Calculated properties

* In$_9$Ir$_4$Y$_{11}$ (Cmmm, No. 65): r2SCAN meta-GGA volume 24 Å³/atom